First-principles data

Formula & System & Theory & Remark & ⟨Na–X⟩ bond length [Å] & Shortest Na bond length [Å] & ECoN(Na) & Maximum Na displacement from the ideal position [Å] & ⟨Ca–X⟩ bond length [Å] & Shortest Ca bond length [Å] \\
\hline
CaTiO$_{3}$ perovskite with 2 Na on Ca sites and 1 oxygen vacancy per 8 f.u. & most stable of the configurations tested, unstressed, P1 space group & r²SCAN+rVV10 & not checked against measurements & 2.564 & 2.314 & 7.8 & 0.13 & 2.455 & 2.303 \\